Simulation summary

ullmannite (NiSSb), (210) surface plane, 2 Sb termination above Ni | DFT (r2SCAN) | WF: 4.75 eV